{"formula": "In₂CS(112̄0)", "sg": "P3m1", "case": "5.7-Å-thick slab", "xc": "GGA-PBEsol", "average nearest-neighbor distance [Å]": 2.237, "height difference between the highest and lowest nuclei in the film [Å]": 4.084, "minimum nearest-neighbour distance [Å]": 2.101}
{"formula": "Cd₂HgS₂Se(112̄0)", "sg": "P3m1", "case": "6.4-Å-thick slab", "xc": "GGA-PBE", "average nearest-neighbor distance [Å]": 2.534, "height difference between the highest and lowest nuclei in the film [Å]": 4.735, "minimum nearest-neighbour distance [Å]": 2.489}
{"formula": "Sc₂Pt₃Si₂", "case": "(010) film, thickness ~9 Å, Hf replacing the outermost Sc atoms", "xc": "GGA-PBEsol", "average nearest-neighbor distance [Å]": 2.544, "distance between the outermost atomic planes [Å]": 7.356, "substituent–host nearest-neighbor distance in the film [Å]": 2.746}
{"formula": "C14 Be₂Cr(101̄0)", "case": "7.3-Å-thick slab", "xc": "GGA-PBE", "remark": "doubtful", "average nearest-neighbor distance [Å]": 2.157, "height difference between the highest and lowest nuclei in the film [Å]": 6.140, "minimum nearest-neighbour distance [Å]": 2.011}
{"formula": "ordered Hf₀.₅Ti₀.₅Ge(010)", "sg": "Amm2", "case": "7.6-Å-thick slab", "xc": "GGA-PBEsol", "average nearest-neighbor distance [Å]": 2.668, "height difference between the highest and lowest nuclei in the film [Å]": 5.984, "minimum nearest-neighbour distance [Å]": 2.607}
{"formula": "Hf4ZnSi", "sg": "I422", "case": "(100) surface, 9.9 Å film", "xc": "GGA-PBE", "average nearest-neighbor distance [Å]": 2.716, "height difference between the highest and lowest nuclei in the film [Å]": 8.251, "minimum nearest-neighbour distance [Å]": 2.631}
{"formula": "rock-salt tin(II) selenide(001)", "case": "9.1-Å-thick slab", "xc": "GGA-PBE", "average nearest-neighbor distance [Å]": 2.925, "height difference between the highest and lowest nuclei in the film [Å]": 5.892, "minimum nearest-neighbour distance [Å]": 2.904}
{"formula": "PtNiSi₂(010)", "sg": "Pmc2₁", "case": "17.6-Å-thick slab", "xc": "GGA-PBE", "average nearest-neighbor distance [Å]": 2.337, "height difference between the highest and lowest nuclei in the film [Å]": 16.27, "minimum nearest-neighbour distance [Å]": 2.286}
{"formula": "YCu(110)", "sg": "Pm3̄m", "case": "9.8-Å-thick slab", "xc": "GGA-PBE", "average nearest-neighbor distance [Å]": 2.856, "height difference between the highest and lowest nuclei in the film [Å]": 7.473, "minimum nearest-neighbour distance [Å]": 2.837}
{"formula": "indium(II) sulfide", "sg": "C2/m", "case": "sheet, 3-layer", "xc": "PBE+D3(BJ)", "average nearest-neighbor distance [Å]": 2.559, "distance between the outermost atomic planes [Å]": 11.47, "avg. interlayer spacing [Å]": 4.232}
{"formula": "ordered Sc₀.₆Al₀.₄N(100)", "sg": "C2/m", "case": "8.8-Å-thick slab", "xc": "r²SCAN", "average nearest-neighbor distance [Å]": 2.001, "height difference between the highest and lowest nuclei in the film [Å]": 7.613, "minimum nearest-neighbour distance [Å]": 1.856}
{"formula": "CrFeAs₂(010)", "sg": "Pmc2₁", "case": "12.1-Å-thick slab", "xc": "GGA-PBEsol", "average nearest-neighbor distance [Å]": 2.323, "height difference between the highest and lowest nuclei in the film [Å]": 10.73, "minimum nearest-neighbour distance [Å]": 2.254}